rhombohedral perovskite lanthanum aluminate, Sn incorporated on the Al sublattice, charge -1, atom: O with 1 Al at 1.80 Å, 1 Sn at 2.18 Å and 3 La at 2.28 to 3.23 Å, 2.2 Å from the defect / r2SCAN meta-GGA / ground-state partial charge on oxygen from Bader analysis -1.44 e / change in O Bader charge relative to the perfect crystal 0.11 e
isolated In adatom at the B-type step (triangular microfacet) on Al(111) / RPBE / energy at the lower step edge relative to the terrace -0.354 eV
InAl3As4 (P-43m), Ge on Al's site, an ordered alloy / HSE06 hybrid DFT (remark: this method missed its lab check on levels) / zero-phonon transition energy for hole capture by the q = 0 defect 1.69 eV / lattice reorganization energy λ (h⁺ capture, initial q = 0) 0.22 eV / average phonon energy ⟨ħω⟩ for hole trapping at a defect of charge 0 28 meV / lower limit of the Huang-Rhys parameter for hole capture at q = 0 7.8 / classical hole capture barrier (q = 0) 2.48 eV / peak photon energy emitted if hole capture by the 0 charge state is radiative 1.47 eV
baddeleyite-type hafnium oxide, defect pair of Ba incorporated on the Hf sublattice and Ba incorporated on the Hf sublattice, charge -1, spin 1/2, about C1 symmetry, nucleus: Hf with 7 O at 2.07 to 2.32 Å, 3.79 Å from the atom with the most spin / DD-PBE0 on HSE06 geometries (remark: this charge is never the stable one; the isotropic part lacks core polarization) / isotropic component of the ¹⁷⁷Hf hyperfine tensor 11.5 MHz / axial part (A∥ − A_iso)/2 of the ¹⁷⁷Hf hyperfine tensor 4.02 MHz
amorphous Ga-Zn-O with Ga:Zn = 2:1, Zn atom (bonded to 4 O; to 5 O without the defect; 2.71 Å from the defect) at an O vacancy (charge +2; the missing O was bonded to 2 Ga and 2 Zn; nearest metals Ga at 2.1 Å, Ga at 2.3 Å, Zn at 2.4 Å, Zn at 2.7 Å and Ga at 3.6 Å) / LAK on r2SCAN geometries (remark: such values missed their lab check; a learned potential made the glass) / electric quadrupole interaction constant C_Q(⁶⁷Zn) 21.0 MHz
α-Al2O3 (R-3c), Hf on Al's site next to La on Al's site, charge +2, spin 1/2, about C1 symmetry, nucleus: Al with 6 O at 1.77 to 2.23 Å, 2.23 Å from the atom with the most spin / PBEsol on HSE06 geometries / ²⁷Al CQ -8.14 MHz / Voronoi spin population of the atom -0.002 electrons
isolated Pt adatom on a 1T-PtSe2 monolayer / rev-vdW-DF2 (remark: the same calculation in r2SCAN+rVV10 missed its lab check on metal adatoms) / adatom binding energy relative to the free atom (negative = bound) -3.216 eV
hydroxylated m-ZrO2(-111) slab with 4.5 bridge-bonded OH per nm² of surface, C atom (bonded to 4 C) of intact adsorbed tBuCOOH, coverage 0.75 × 10¹⁴ cm⁻² / r2SCAN ΔSCF on r2SCAN+rVV10 geometries (remark: its lab check passed, but had no case like this; at best metastable, as a reacted form is lower) / C 1s binding energy (referenced to the vacuum level of the adsorbate-free surface, calibrated to one measured line) 290.61 eV
cubic boron arsenide, Y incorporated on the B sublattice, defect charge +2, Y relaxes away from the ideal site / HSE06 hybrid DFT (remark: rough, as its electronic state depends on the k-points; the force constants are rough) / on-site force constant of Y along the softest direction 7.1 eV/Å² / on-site force constant of Y along the intermediate principal axis 20.3 eV/Å² / on-site spring constant k_max of yttrium in the direction of greatest stiffness 22.0 eV/Å²
silicon, S at a substitutional site, neutral point defects, number density 1·10²⁰ cm⁻³ / r2SCAN + T-matrix and Boltzmann transport (remark: this method missed its lab check; rough, as its electronic state depends on the k-points; sensitive to a small gap between the defect's levels) / lattice contribution to the thermal conductivity at 200 K 79.0 W/m-K / lattice contribution to the thermal conductivity at 400 K 47.6 W/m-K / lattice contribution to the thermal conductivity at 600 K 35.1 W/m-K
β-gallium oxide, defect pair of the Ga self-interstitial and S incorporated on the O sublattice, energetically preferred configuration in each charge state / HSE06 hybrid DFT (remark: not checked against measurements) / minimum principal component of the elastic dipole tensor, charge state +1, Fermi level at the valence band maximum (positive for expansion) 32.5 eV / intermediate principal value of the force dipole tensor (elastic dipole, positive for dilation of the crystal) in the +1 charge state, EF at the valence band top 36.3 eV / largest principal value of the elastic dipole tensor in charge state +1 with the Fermi level at the VBM (positive for lattice expansion) 45.8 eV
amorphous In-Ga oxide (In:Ga = 1:2), O atom (bonded to 1 In and 2 Ga; 2.97 Å from the defect) at interstitial H (charge +1; as a hydroxyl; nearest metals Ga at 2.4 Å, Ga at 2.4 Å, Ga at 3.0 Å, Ga at 3.1 Å and In at 3.4 Å) / LAK on r2SCAN geometries (remark: such values missed their lab check; a learned potential made the glass) / ¹⁷O quadrupole coupling C_Q (eQV_zz/h) 4.24 MHz
transition state of the gas-phase ligand exchange Ir(acac)3 + BH3 → IrH(acac)2 + BH2OC(CH3)(CHC(CH3)(O)), singlet path, step 1 of 2; acac: acetylacetonate / ωB97X-D3(BJ) / B–O separation for the bond created by the reaction 1.56 angstrom / B–O Mayer BO (bond made in the reaction) 0.65
4H-SiC(000-1):H (1 H per top C), etch step (*Si)CH3 + *Si-H → *Si-*Si + CH4(g) (CH4 leaving, with a neighbour's H; once the site has reacted with 2 H2), in-plane cell area of 0.98 nm² / transition-state theory on HSE06-D3(BJ)//r2SCAN+rVV10 (remark: r2SCAN+rVV10 missed its lab check on barriers; on the hexagonally stacked one of this polytype's two terraces) / lg(k/s⁻¹) for surmounting the energy barrier at 25 °C -9.4 / lg(k/s⁻¹) for surmounting the energy barrier at 250 °C 0.7 / lg(k/s⁻¹) for surmounting the energy barrier at 600 °C 6.1
aqueous oxidation of the Si-Sb bond of SiH2(OH)-SbH2 (a cluster model of antimony-doped silicon) by H2SO5, microsolvated by 3 additional waters, 1 M etchant with its components preassociated, oxidation in a single step / r2SCAN-D4/SMD//B3LYP-D4 (remark: this method missed its lab check; a lower path may exist) / overall free-energy barrier ΔG‡ (25 °C, largest climb from the reactants or any earlier minimum) 53.3 kJ/mol / log10 of the reaction rate per bond in 1/s from the Eyring equation at 25 °C with the preassociated etchant complex at 1 M 3.5
C (Fd-3m), Mg on C's site next to O on C's site, charge 0, spin 1, about Cs symmetry, nucleus: C with 4 C at 1.53 to 1.55 Å, 2.32 Å from the atom with the most spin, mean of 2 alike / r2SCAN on HSE06 geometries (remark: the ground state is unsure; in a test radical the isotropic part was over 25% off the all-electron value) / ¹³C Fermi contact term a 23.4 MHz / b(¹³C) (where A∥ = a + 2b) 2.71 MHz